## SnSiS3 [#14]
r2SCAN+rVV10 results
highest phonon frequency: 614 cm-1
highest longitudinal phonon frequency at gamma: 613 cm-1
mean phonon frequency: 241 cm-1
Debye temperature of the mean phonon frequency: 463 K
widest phonon gap: 91 cm-1
zero point energy: 44.8 meV/atom

## Ba2NiTe4O10Cl2 [#2]
r2SCAN+U results
highest phonon frequency: 771 cm-1
highest longitudinal phonon frequency at gamma: 771 cm-1
mean phonon frequency: 290 cm-1
Debye temperature of the mean phonon frequency: 557 K
widest phonon gap: 87 cm-1
zero point energy: 54.0 meV/atom

## Rb3Co(CN)6 [#14]
r²SCAN results
highest phonon frequency: 2206 cm-1
mean phonon frequency: 497 cm-1
Debye temperature of the mean phonon frequency: 953 K
widest phonon gap: 1575 cm-1
zero point energy: 92.4 meV/atom
isochoric specific heat at 298 K: 0.626 J/(g K)

## Na3IrO4 [#65]
r²SCAN results
highest phonon frequency: 686 cm-1
highest longitudinal phonon frequency at gamma: 686 cm-1
mean phonon frequency: 331 cm-1
Debye temperature of the mean phonon frequency: 634 K
widest phonon gap: 0 cm-1
zero point energy: 61.5 meV/atom

## Na3CoO2 [#136]
r²SCAN results
highest phonon frequency: 770 cm-1
mean phonon frequency: 251 cm-1
Debye temperature of the mean phonon frequency: 482 K
widest phonon gap: 268 cm-1
zero point energy: 46.7 meV/atom
isochoric specific heat at 298 K: 0.808 J/(g K)

## NaMn(SCN)3·3H2O [#147]
r2SCAN+rVV10 results
highest phonon frequency: 3709 cm-1
highest longitudinal phonon frequency at gamma: 3709 cm-1
mean phonon frequency: 790 cm-1
Debye temperature of the mean phonon frequency: 1516 K
widest phonon gap: 1401 cm-1
zero point energy: 147.0 meV/atom

## C4H4Li2O6 [#20]
r2SCAN+rVV10 results
highest phonon frequency: 3262 cm-1
highest longitudinal phonon frequency at gamma: 3262 cm-1
mean phonon frequency: 909 cm-1
Debye temperature of the mean phonon frequency: 1743 K
widest phonon gap: 1341 cm-1
zero point energy: 169.0 meV/atom

## CuBSe2 [C2/m]
r²SCAN results
highest phonon frequency: 1031 cm-1
mean phonon frequency: 261 cm-1
Debye temperature of the mean phonon frequency: 500 K
widest phonon gap: 383 cm-1
zero point energy: 48.5 meV/atom
isochoric specific heat at 298 K: 0.363 J/(g K)

## Cu2InBSe4 [#82]
r²SCAN results
highest phonon frequency: 547 cm-1
highest longitudinal phonon frequency at gamma: 531 cm-1
mean phonon frequency: 192 cm-1
Debye temperature of the mean phonon frequency: 369 K
widest phonon gap: 254 cm-1
zero point energy: 35.8 meV/atom

## RhF3 [#167]
r²SCAN results
highest phonon frequency: 610 cm-1
highest longitudinal phonon frequency at gamma: 610 cm-1
mean phonon frequency: 336 cm-1
Debye temperature of the mean phonon frequency: 644 K
widest phonon gap: 43 cm-1
zero point energy: 62.4 meV/atom

## BaSbO(BO3) [Pnma]
r²SCAN results
highest phonon frequency: 1367 cm-1
highest longitudinal phonon frequency at gamma: 1367 cm-1
mean phonon frequency: 418 cm-1
Debye temperature of the mean phonon frequency: 801 K
widest phonon gap: 317 cm-1
zero point energy: 77.7 meV/atom

## SnTa3S6 [#193]
r²SCAN results
highest phonon frequency: 379 cm-1
mean phonon frequency: 233 cm-1
Debye temperature of the mean phonon frequency: 448 K
widest phonon gap: 111 cm-1
zero point energy: 43.4 meV/atom
isochoric specific heat at 298 K: 0.258 J/(g K)

## La2MgVO6 [P21/c]
r2SCAN+U results
highest phonon frequency: 724 cm-1
mean phonon frequency: 331 cm-1
Debye temperature of the mean phonon frequency: 634 K
widest phonon gap: 11 cm-1
zero point energy: 61.5 meV/atom
isochoric specific heat at 298 K: 0.440 J/(g K)

## AlTi4N3 [#194]
r²SCAN results
remark: may be too low, without LO-TO splitting
highest phonon frequency: 633 cm-1

## CaBiO(PO4) [#2]
r²SCAN results
highest phonon frequency: 1115 cm-1
highest longitudinal phonon frequency at gamma: 1115 cm-1
mean phonon frequency: 411 cm-1
Debye temperature of the mean phonon frequency: 788 K
widest phonon gap: 321 cm-1
zero point energy: 76.4 meV/atom

## SrRh2B2 [#70]
r²SCAN results
remark: may be too low, without LO-TO splitting
highest phonon frequency: 740 cm-1